## CsZnSb in P63/mmc, temperature: 600, bands: hse06, carriers: holes, doping: 19
perturbation theory (r2SCAN) results
ε_∞ (AMSET input): 9.3

## Cs₂PdI₂Cl₄ in I4/mmm, No. 139
perturbation theory (r2SCAN) results
ε_∞ (AMSET input): 7.6

## CdSb₂I₂ in R3̄m, No. 166, temperature: 900, bands: hse06, carriers: electrons, doping: 19
perturbation theory (r2SCAN) results
ε_∞ (AMSET input): 7.7

## Cu2CdP8 in P21/c, temperature: 300, bands: hse06, carriers: holes, doping: 19
perturbation theory (r2SCAN) results
ε_∞ (AMSET input): 13.1

## skippenite (Bi2TeSe2) in R-3m
perturbation theory (r2SCAN) results
ε_∞ (AMSET input): 18.8

## MgHg₂ZnTe₄ in I4̄2m, No. 121, temperature: 600, bands: hse06, carriers: holes, doping: 19
perturbation theory (r2SCAN) results
ε_∞ (AMSET input): 9.0

## Ag3Au3Ge4Si6P12 in R3m, temperature: 900, bands: hse06, carriers: holes, doping: 19
perturbation theory (r2SCAN) results
ε_∞ (AMSET input): 18.1

## Ca₆Sn₂NH in Fm3̄m, No. 225, temperature: 600, bands: hse06, carriers: holes, doping: 19
perturbation theory (r2SCAN) results
ε_∞ (AMSET input): 12.8